We ran r²SCAN on cubic double perovskite Ba2ScTaO6 and found that its bulk modulus is 163 GPa.